DFT results

Q: What does r2SCAN give for the W-Mo-Al compound W<sub>2</sub>MoAl (Ama2, #40)?
A: The mean Bader basin volume (W) is 18.9 Å³, the mean Bader basin volume (Mo) is 16.4 Å³ and the mean Bader basin volume (Al) is 6.9 Å³.

Q: What does r2SCAN give for PdCu12Au3 (P4/mmm)?
A: The mean Bader basin volume (Pd) is 15.7 Å³, the mean Bader basin volume (Cu) is 11.3 Å³ and the mean Bader basin volume (Au) is 18.0 Å³.

Q: What does r2SCAN give for Sc<sub>6</sub>C<sub>2</sub>PSe<sub>3</sub> (C2/m, #12)?
A: The mean Bader basin volume (Sc) is 10.4 Å³, the mean Bader basin volume (C) is 19.6 Å³, the mean Bader basin volume (P) is 25.7 Å³ and the mean Bader basin volume (Se) is 27.4 Å³.

Q: What does r2SCAN give for Ti5Mo3 (Pmm2)?
A: The mean Bader basin volume (Ti) is 13.6 Å³ and the mean Bader basin volume (Mo) is 20.9 Å³.